Computed values

With hybrid DFT (HSE06), we obtain for Na$_2$AgAuSe$_2$ (No. 187) (remark: without LO-TO splitting) a highest Γ-point phonon frequency of 181 cm-1. With DFT (PBEsol), we obtain for Ti$_2$Au$_4$Cd$_3$ (No. 164) (remark: without LO-TO splitting) a highest Γ-point phonon frequency of 187 cm-1. Calculations on PtZr3S6Se2 (R-3m) with MACE-MPA-0+D3(BJ) (machine-learned potential) (remark: without LO-TO splitting) yield a highest Γ-point phonon frequency of 297 cm-1. With SevenNet-l3i5+D3(BJ) (machine-learned potential), we obtain for C$_4$H$_{16}$Cl$_4$FeN$_2$ (No. 14) (at p = 1 GPa) (remark: without LO-TO splitting) a highest Γ-point phonon frequency of 3202 cm-1.